DFT results

| compound | case | theory | remark | result |
|---|---|---|---|---|
| amorphous SiO2 with 4.1 OH/nm² | reaction O-[C4H12NSi]* + Ru(EtCp)(dmpd) → O-Ru(EtCp)* + [C4H12NSi]dmpd (Ru(EtCp)(dmpd) = (2,4-dimethylpentadienyl)(ethylcyclopentadienyl)ruthenium) at a full inhibitor layer of bis(dimethylamino)dimethylsilane (bound by SiMe2(NMe2)2 + H* → SiC4H12N* + C2H7N; 2.1 per nm²), less one molecule per cell,, surface cell area 1.45 nm², p = 10 Pa | transition-state theory on HSE06-D3(BJ)//r2SCAN+rVV10 | not checked against measurements; from a constrained structure, not a true saddle; one patch of a glass that a learned potential made; the reference layer relaxed to a lower form; the slab has a lower form; with estimated vibrations | log10 k_fwd (k_fwd in s⁻¹, adsorbed reactant) at 250 °C -24.3 |
| amorphous Al2O3 with 7.2 OH/nm² | reaction C3H9Si* + H2 → C3H10Si + H* at a full inhibitor layer of hexamethyldisilazane (bound by SiMe3(NHSiMe3) + H* → SiC3H9* + SiC3H11N; 2.7 per nm²), surface cell area 1.11 nm², p = 10 Pa | transition-state theory on optB88-vdW//r2SCAN+rVV10 | r2SCAN+rVV10 missed its lab check on layers' densities and losses; one patch of a glass that a learned potential made; the slab has a lower form; with estimated vibrations | log10 k_fwd (k_fwd in s⁻¹, adsorbed reactant) at 250 °C -11.9 |
| amorphous Si3N4 surface with 4.3 NH2 nm⁻² and 4.3 NH nm⁻² | reaction N-[C3H7Cl2Si]* + MoO2Cl2 → N-MoOCl2(O[C3H7Cl2Si])* at a full inhibitor layer of trichloro(propyl)silane (bound by Si(nPr)Cl3 + H* → SiC3H7Cl2* + HCl; 2.6 per nm²), less one molecule per cell,, surface cell area 1.16 nm², p = 10 Pa | transition-state theory on optB88-vdW//r2SCAN+rVV10 | not checked against measurements; an unconfirmed saddle; its edge-sharing tetrahedra may be unusually reactive; one patch of a glass that a learned potential made; the slab has a lower form; with estimated vibrations | log10 k_fwd (k_fwd in s⁻¹, adsorbed reactant) at 400 °C -3.4 |
| pristine Ru(0001) | reaction Ru(tmm)(CO)3 → Ru(tmm)(CO)2* + CO* (Ru(tmm)(CO)3 = tricarbonyl(trimethylenemethane)ruthenium) at a full inhibitor layer of methanethiol (bound by MeSH → CH3S* + ½ H2; 6.3 per nm²), less one molecule per cell,, surface cell area 1.57 nm², p = 10 Pa | transition-state theory on rev-vdW-DF2//r2SCAN+rVV10 | not checked against measurements; from a constrained structure, not a true saddle; the inhibitors move aside, over an unknown barrier; the top may be a constrained point on the way into the layer; with estimated vibrations | log10 k_fwd (k_fwd in s⁻¹, adsorbed reactant) at 250 °C -1.7 |
| O-terminated TiN(111) with 1 ML O on the sites of the next N layer and H on 1/3 of the O atoms | reaction O-H* + HfCp2Me2 → O-Hf(C5H5)Me2* + CpH (HfCp2Me2 = bis(cyclopentadienyl)dimethylhafnium), surface cell area 0.93 nm², p = 10 Pa | transition-state theory on rev-vdW-DF2//r2SCAN+rVV10 | this method missed its lab check on sticking probabilities; a lower path may exist; a structure isn't fully relaxed; crowded by its periodic images; the path was followed in a higher electronic state; the saddle may be that of another motion; with estimated vibrations | log10 k_fwd (k_fwd in s⁻¹, adsorbed reactant) at 250 °C -2.8 |
| pristine W(110) | reaction [C4H7O]* + Mo(PhEt)2 → [C4H7O]Mo(PhEt)* + PhEt (Mo(PhEt)2 = bis(ethylbenzene)molybdenum) at a full inhibitor layer of butanal (bound by butanal → C4H7O* + ½ H2; 4.0 per nm²), less one molecule per cell,, surface cell area 1.48 nm², p = 10 Pa | transition-state theory on optB88-vdW//r2SCAN+rVV10 | not checked against measurements; from a constrained structure, not a true saddle; the true top may be higher; with estimated vibrations | log10 k_fwd (k_fwd in s⁻¹, adsorbed reactant) at 250 °C -2.9 |
| amorphous HfO2 with 6.7 OH per nm² | reaction O-[C4H12NSi]* + HfCp(OMe)3 → O-Hf(C5H5)(OMe)2* + [C4H12NSi]OMe (HfCp(OMe)3 = (cyclopentadienyl)trimethoxohafnium) at a full inhibitor layer of bis(dimethylamino)dimethylsilane (bound by SiMe2(NMe2)2 + H* → SiC4H12N* + C2H7N; 1.7 per nm²), less one molecule per cell,, 1.19 nm² cell, gas at 10 Pa | transition-state theory on ωB97M-V//r2SCAN+rVV10 | not checked against measurements; one patch of a glass that a learned potential made; with estimated vibrations | log10 k_fwd (k_fwd in s⁻¹, adsorbed reactant) at 250 °C -5.3 |
| amorphous TiO2 with 4.1 OH/nm² | reaction O-[C5H13O2Si]* + HfCl4 → O-HfCl3* + [C5H13O2Si]Cl* at a full inhibitor layer of trimethoxy(propyl)silane (bound by Si(nPr)(OMe)3 + H* → SiC5H13O2* + CH4O; 2.0 per nm²), surface cell area 1.46 nm², p = 10 Pa | transition-state theory on rev-vdW-DF2//r2SCAN+rVV10 | not checked against measurements; from a constrained structure, not a true saddle; one patch of a glass that a learned potential made; the top may be a constrained point on the way into the layer; with estimated vibrations | log10 k_fwd (k_fwd in s⁻¹, adsorbed reactant) at 250 °C 5.4 |
| pristine Mo(110) | reaction [C4H7O]* + Hf(NMe2)4 → NMe2* + [C4H7O]Hf(NMe2)3* (Hf(NMe2)4 = tetrakis(dimethylamido)hafnium) at a full inhibitor layer of butanal (bound by butanal → C4H7O* + ½ H2; 5.9 per nm²), surface cell area 1.54 nm², p = 10 Pa | transition-state theory on optB88-vdW//r2SCAN+rVV10 | not checked against measurements; from a constrained structure, not a true saddle; with estimated vibrations | log10 k_fwd (k_fwd in s⁻¹, adsorbed reactant) at 250 °C -43.2 |
| bare Cu(111) | reaction BuPO3H2 → C4H10O3P* + H* (by C-H scission; BuPO3H2 = butylphosphonic acid), 1.48 nm² cell, gas at 10 Pa | transition-state theory on optB88-vdW//r2SCAN+rVV10 | r2SCAN+rVV10 missed its lab check on sticking probabilities; with estimated vibrations | log10 k_fwd (k_fwd in s⁻¹, adsorbed reactant) at 250 °C -1.9 |